Calculated properties

Task: estimate the DFT-PBEsol result for the (11-22) surface plane of AlB2-type TaB2.
Answer: surface energy σ 2.08 J/m²

In the lab, Ga2Se3 (phase not stated) shows a cohesive energy of 3.37 eV per atom (heats of formation).
Q: What does r2SCAN+rVV10 give for beta-Ga2Se3 [#9]?
A: The density is 5.08 g/cm3, the formation energy ΔEcp relative to the most competing phases is -24 meV per atom and the E_coh per atom is 3.53 eV atom⁻¹.